Computed values

## Al(CH3)3 adsorbed on Mo(110) with an Cl precoverage of 8.0 nm⁻², surface cell area 1.12 nm²
optB88-vdW//rev-vdW-DF2 results
remark: a rough estimate, and no saddle; the path's top lies elsewhere
energy to press the molecule through the layer, relative to the gas: 0.29 eV

## Sc(N(CH3)2)3 adsorbed on Al/Sc-terminated Al3Sc(111) precovered with 3.4 CH3CH(CH2)CH3 per nm², surface cell area 2.03 nm²
optB88-vdW//rev-vdW-DF2 results
remark: a rough estimate, and no saddle; the path's top lies elsewhere
energy to press the molecule through the layer, relative to the gas: 0.48 eV

## Al(CH3)3 on aluminum-terminated γ-TiAl(110) with a pre-existing iodine coverage of 6.6 atoms per nm², surface cell area 1.37 nm²
optB88-vdW//rev-vdW-DF2 results
remark: may include a further rebuilding of the surface; a rough estimate, and no saddle
energy to press the molecule through the layer, relative to the gas: 2.00 eV

## Ni(CH2CHCH2)2 on the Si-terminated (111) surface of NiSi2 precovered with 7.8 Cl/nm², surface cell area 1.15 nm²
RPBE//rev-vdW-DF2 results
remark: a rough estimate, and no saddle; the path's top lies elsewhere
energy to press the molecule through the layer, relative to the gas: 3.58 eV

## Al(CH3)3 adsorbed on Rh(111) precovered with 7.0 CH3 per nm², 1.01 nm² cell
rev-vdW-DF2 results
remark: a rough estimate, and no saddle; the path's top lies elsewhere
energy to press the molecule through the layer, relative to the gas: 0.42 eV

## TiBr4 surface species on the silicon termination of C54-TiSi2(111) with N(CH3)2 preadsorbed at an areal density of 3.7 nm⁻², surface cell area 1.36 nm²
rev-vdW-DF2 results
remark: a rough estimate, and no saddle; the path's top lies elsewhere
energy to press the molecule through the layer, relative to the gas: 0.41 eV

## SiH3N(CH3)2 on Ni/Si-terminated NiSi(111) with 3.5 preadsorbed N(CH3)2 per nm², surface cell area 1.16 nm²
r²SCAN+rVV10//rev-vdW-DF2 results
remark: a rough estimate, and no saddle; the path's top lies elsewhere
energy to press the molecule through the layer, relative to the gas: 0.33 eV

## H2 adsorbed on the Ru/Si-terminated (110) facet of RuSi with CsCl-type structure at an F precoverage of 15.4 per nm², surface cell area 0.97 nm²
rev-vdW-DF2 results
remark: the layer has a lower arrangement that the search missed; the search may have missed a lower arrangement of the layer; may include a further rebuilding of the surface; the layer is metastable; a rough estimate, and no saddle
energy to press the molecule through the layer, relative to the gas: 0.96 eV

## SiH3CH3 on the Si-terminated (110) surface of Mo3Si precovered with 7.4 Br/nm², surface cell area 1.35 nm²
rev-vdW-DF2 results
remark: a rough estimate, and no saddle
energy to press the molecule through the layer, relative to the gas: 0.75 eV

## MoCl4 adsorbate on tetragonal MoSi2(112) (Si termination) precovered with N(CH3)2 at 4.0 nm⁻², surface cell area 1.24 nm²
optB88-vdW//rev-vdW-DF2 results
remark: a rough estimate, and no saddle; the path's top lies elsewhere
energy to press the molecule through the layer, relative to the gas: 0.11 eV